Simulation summary

We ran r2SCAN+U on IrNiK2O6 in No. 15 and found that its density is 4.91 g/cm³ and its energy above competing phases is 20 meV/atom.

We ran r2SCAN+rVV10 on Tl4HgTe3 in I222 and found that its density is 8.94 g/cm³, its energy above competing phases is 7 meV/atom and its cohesive energy is 2.50 eV/atom.